| Formula | Functional | F_vib including zero-point energy at 50 K [meV per atom] | F_vib including zero-point energy at 100 K [meV per atom] | F_vib including zero-point energy at 200 K [meV per atom] | F_vib including zero-point energy at 298 K [meV per atom] | F_vib including zero-point energy at 600 K [meV per atom] | F_vib including zero-point energy at 1000 K [meV per atom] |
|---|---|---|---|---|---|---|---|
| NaCl-type magnesium telluride | r2SCAN+rVV10 | 24 | 18 | -6 | -41 | -194 | -456 |